LAK ΔSCF on r2SCAN geometries run on a-InGaZnO (In:Ga:Zn = 2:3:1), In atom (with a share of the trapped electrons; neighbours O at 2.11, 2.16 and 2.21 Å; nearest metal Ga at 2.68 Å; 3.5 Å from the defect) at interstitial H (charge -1; as a hydroxyl; nearest metals Ga at 2.4 Å, In at 2.6 Å, Ga at 2.6 Å, In at 3.0 Å and Zn at 3.1 Å) (remark: not checked against measurements; a learned potential made the glass; metals trap two of the electrons, and in HSE06 such forms are almost never as stable as charge +1; without the cell's charged background, about 0.2 eV higher per unit of positive charge) finished: core-level In 3d binding-energy shift (relative to its element's mean in the defect-free film) = -0.38 eV
r2SCAN-D4/SMD//B3LYP-D4 run on reaction of the H2PO4⁻ anion with Si(OH)2F–OSi(OH)3 (model compound for SiO2) that cleaves the Si–O linkage in water, 3 further explicit waters, etchant at 1 mol/L, associative path (remark: this method missed its lab check; the change with temperature is unreliable) finished: log10 of the Eyring rate per bond in s⁻¹ (80 °C, 1 mol/L of etchant) = 4.8, log10 of the Eyring rate per bond in s⁻¹ (160 °C, 1 mol/L of etchant) = 6.3
r2SCAN+rVV10 run on C2H4 adsorbed on bare Mo(110), coverage 0.89 per nm², intact (remark: at best metastable, as a reacted form is lower in r2SCAN+rVV10) finished: shortest bond from adsorbate C to surface Mo = 2.18 Å, shortest bond from adsorbate H to surface Mo = 2.04 Å, largest change in C-C bond length on adsorption = 0.178 Å, largest change in C-H bond length on adsorption = 0.060 Å
r2SCAN+rVV10 run on shorted metal-ferroelectric-metal structure of Pca2_1 Hf0.5Zr0.5O2(111) with Ru(0001) as top and bottom electrodes, 6 cation planes thick, ordered alloy, hcp Ru strained to fit the film, abrupt single-domain model, polarization counted from cubic fluorite, with 1 O added for each outermost cation at its top interface, polarized toward the top interface, planes counted from the interface that the polarization points away from (remark: not checked against measurements) finished: density of states at the Fermi level in cation plane 1 = 0.070 per eV per cation, density of states at the Fermi level in cation plane 2 = 0.0040 per eV per cation, density of states at the Fermi level in cation plane 3 = 0.00016 per eV per cation, density of states at the Fermi level in cation plane 4 = 5.7e-05 per eV per cation, density of states at the Fermi level in cation plane 5 = 0.00075 per eV per cation, density of states at the Fermi level in cation plane 6 = 0.014 per eV per cation
PW6B95-D3(BJ)//ωB97X-D3(BJ) run on the product complex of the gas-phase reaction NH3 + SiF(OSiH3)3 → HF + Si(NH2)(OSiH3)3, singlet; second reactant: a molecular model of a fluoride; surface modeled: silica (remark: not checked against measurements) finished: enthalpy at 298 K relative to the separated reactants = 42.4 kJ/mol
r²SCAN run on Pd2Al3 (P-3m1), Pd on Al's site paired with one Al vacancy (remark: not checked against measurements; its lowest form is 2 × Al vacancy plus Pd interstitial; a lower path may exist) finished: migration volume (along c) = 2.7 Å³, Vineyard attempt frequency (along c) = 12 THz, magnitude of the saddle's imaginary frequency (along c) = 3.7 THz
HISS run on interstitial O in amorphous In-Ga-Zn oxide (In:Ga:Zn = 2:1:3), at a site where it rests at charge 0 as a peroxide ion, with O bonded to In at 2.16 Å, In at 2.25 Å, In at 2.29 Å, and O bonded to Zn at 2.07 Å, Zn at 2.10 Å (remark: a learned potential made the glass; not checked against measurements, and a related check on crystals missed; a single hole may be bound too weakly; one site in one model; includes a lasting rearrangement of the glass; a lower form of another sort isn't counted) finished: effective correlation energy U = -0.95 eV
LAK on r2SCAN geometries run on indium zinc oxide (amorphous, 1 In per 5 Zn), O atom (bonded to 4 Zn; 3.90 Å from the defect) at an O vacancy holding two H (charge +2; as one H on metal and a hydroxyl; the missing O was bonded to 3 In; nearest metals In at 2.1 Å, In at 2.2 Å, In at 2.9 Å, Zn at 3.5 Å and In at 3.6 Å) (remark: such values missed their lab check; a learned potential made the glass) finished: quadrupole coupling C_Q of ¹⁷O = 1.93 MHz